{"compound": "Pt3NiGe2Si2", "space_group": "Pm", "method": "PBEsol", "near-Fermi-level density of states (DOS, window half-width ≈ 0.4 eV) [states/eV per atom]": 0.288}
{"compound": "CsCl-type LiAg", "space_group": "Pm-3m, cubic", "method": "SevenNet-l3i5 (machine-learned potential)", "elastic stiffness c11 [GPa]": 23.70, "elastic stiffness c12 [GPa]": 38.22, "elastic stiffness c44 [GPa]": 19.03}